Simulation summary

With r²SCAN, we obtain for Ca2RhAuN (P4/mmm) a nearest-neighbour Rh–N distance of 1.89 Å, a nearest-neighbour Ca–N distance of 2.50 Å and a nearest-neighbour Ca–Au distance of 3.13 Å.
Calculations on CoRhSb₂ (P-3m1, #164) with r²SCAN yield a nearest-neighbour Co–Sb distance of 2.59 Å and a nearest-neighbour Rh–Sb distance of 2.68 Å.
With r²SCAN, we obtain for BaIrGe (P2₁3, #198) a nearest-neighbour Ir–Ge distance of 2.42 Å and a nearest-neighbour Ba–Ir distance of 3.05 Å.
Calculations on K2Zn3AcF12 (R-3m) with r²SCAN yield a nearest-neighbour Zn–F distance of 1.93 Å, a nearest-neighbour Ac–F distance of 2.57 Å and a nearest-neighbour K–F distance of 2.57 Å.
Calculations on CsTmCdBr6 (P312) with r²SCAN+rVV10 yield a nearest-neighbour Tm–Br distance of 2.75 Å, a nearest-neighbour Cd–Br distance of 2.78 Å and a nearest-neighbour Cs–Br distance of 3.56 Å.
With r²SCAN+U, we obtain for NiMoO₄ (nickel molybdate) (P2₁/c, #14) a nearest-neighbour Mo–O distance of 1.73 Å and a nearest-neighbour Ni–O distance of 2.01 Å.
With r²SCAN, we obtain for Ca₂Ru₂Ga (Immm, #71) a Ru–Ru nearest-neighbor distance of 2.37 Å, a nearest-neighbour Ru–Ga distance of 2.56 Å and a nearest-neighbour Ca–Ru distance of 3.10 Å.
With r²SCAN+rVV10, we obtain for LiEuBi (Pnma, #62) a nearest-neighbour Li–Bi distance of 2.86 Å and a nearest-neighbour Li–Eu distance of 3.29 Å.
Calculations on Nb2V4Ga3C3 (C2/c) with r²SCAN yield a nearest-neighbour V–C distance of 2.02 Å, a nearest-neighbour Nb–C distance of 2.16 Å and a nearest-neighbour V–Ga distance of 2.69 Å.
With r²SCAN+U, we obtain for CsMgCrF₆ (P312, #149) a nearest-neighbour Cr–F distance of 1.92 Å, a nearest-neighbour Mg–F distance of 2.00 Å and a nearest-neighbour Cs–F distance of 2.97 Å.
With r²SCAN+rVV10, we obtain for Ba₃Cu₄Sb₄ (C2/m, #12) a nearest-neighbour Cu–Sb distance of 2.56 Å and a nearest-neighbour Ba–Cu distance of 3.34 Å.
Calculations on Tl₂GeS₃ (C2/m, #12) with r²SCAN+rVV10 yield a nearest-neighbour Ge–S distance of 2.18 Å and a nearest-neighbour Tl–S distance of 3.10 Å.
Calculations on Y4PdIn12 (Im-3m) with r²SCAN yield a nearest-neighbour Pd–In distance of 2.66 Å, an In–In nearest-neighbor distance of 3.09 Å and a nearest-neighbour Y–In distance of 3.31 Å.
With r²SCAN+U, we obtain for Mn2OF3 (Pnma) a nearest-neighbour Mn–O distance of 1.87 Å and a nearest-neighbour Mn–F distance of 1.99 Å.
With r²SCAN, we obtain for NaAl(SO4)2 (C2/m) a nearest-neighbour S–O distance of 1.44 Å, a nearest-neighbour Al–O distance of 1.84 Å and a nearest-neighbour Na–O distance of 2.43 Å.
With r²SCAN+rVV10, we obtain for Nb₂NiSe₂S₄ (C2/m, #12) a nearest-neighbour Ni–S distance of 2.18 Å, a nearest-neighbour Ni–Se distance of 2.32 Å and a nearest-neighbour Nb–S distance of 2.47 Å.
Calculations on K4NaF5 (R-3m) with r²SCAN yield a nearest-neighbour Na–F distance of 2.43 Å and a nearest-neighbour K–F distance of 2.63 Å.
Calculations on Sc2TiAlO (P4/mmm) with r²SCAN yield a nearest-neighbour Ti–O distance of 2.03 Å, a nearest-neighbour Sc–O distance of 2.21 Å and a nearest-neighbour Sc–Al distance of 3.00 Å.
With r²SCAN, we obtain for BaSr4Mg5 (P4/mmm) a nearest-neighbour Sr–Mg distance of 3.62 Å and a nearest-neighbour Ba–Mg distance of 3.79 Å.
Calculations on Ca3Ag3Au2 (P-62m) with r²SCAN yield a nearest-neighbour Ag–Au distance of 2.90 Å and a nearest-neighbour Ca–Au distance of 3.03 Å.
With r²SCAN, we obtain for PdPtZn (I4mm, #107) a nearest-neighbour Pd–Zn distance of 2.61 Å and a nearest-neighbour Pt–Zn distance of 2.62 Å.
With r²SCAN+rVV10, we obtain for Y₃FeTe (P2₁/m, #11) a Fe–Fe nearest-neighbor distance of 2.41 Å, a nearest-neighbour Y–Fe distance of 2.92 Å and a nearest-neighbour Y–Te distance of 3.15 Å.
With r²SCAN+U, we obtain for MoO(PO₄) (P-1, #2) a nearest-neighbour P–O distance of 1.52 Å and a nearest-neighbour Mo–O distance of 1.69 Å.
Calculations on Ba₃BiTe₂O₉ (P-3m1, #164) with r²SCAN yield a nearest-neighbour Te–O distance of 2.03 Å, a nearest-neighbour Bi–O distance of 2.30 Å and a nearest-neighbour Ba–O distance of 2.99 Å.